[rev-vdW-DF2] 3R-MoTe2, 1 GPa: enthalpy referenced to the 2H polymorph with trigonal prismatic coordination = 3.79 meV atom⁻¹